According to r2SCAN+rVV10, a free-standing (101) slab of polar orthorhombic (Pca21) ZrO2 with 8 cation layers (polar axis c, with 4 H2O taken up on each face and 1 × (H⁺ taken off on the positive face and H⁺ added on the negative face) per 37 Å² cell) (remark: not checked against measurements) has a change from the bulk in the spacing between cation layers 7 and 8 (counted from the polarization's positive face) of -1.0 %. At the r2SCAN+rVV10 level, a slab model of the tetragonal HfO2 (100) surface (P42/nmc, free-standing, 8 cation layers) (indexed on a 3.6 × 3.6 × 5.2 Å cell, 1×2 cell, bare) (remark: this method missed its lab check; it may have no barrier to the lower form; only metastable) shows a change from the bulk in the spacing between cation layers 7 and 8 (counted from the face with the higher vacuum level) of -23.3 %. According to r2SCAN+rVV10, a free-standing rutile (P42/mnm) TiO2(001) slab with 10 cation layers (at -2% biaxial strain, bare) (remark: this method missed its lab check) has a change from the bulk in the spacing between cation layers 7 and 8 (counted from the face with the higher vacuum level) of -28.1 %, a change from the bulk in the spacing between cation layers 8 and 9 (counted from the face with the higher vacuum level) of 39.4 % and a change from the bulk in the spacing between cation layers 9 and 10 (counted from the face with the higher vacuum level) of -44.9 %. According to r2SCAN+rVV10, a slab model of the tetragonal Hf0.5Zr0.5O2 (112) surface (P42/nmc, free-standing, 8 cation layers) (indexed on a 3.6 × 3.6 × 5.2 Å cell, Hf and Zr in alternate planes, at -1.5% biaxial strain, bare) (remark: this method missed its lab check) has a change from the bulk in the spacing between cation layers 7 and 8 (counted from the face with the higher vacuum level) of -14.1 %.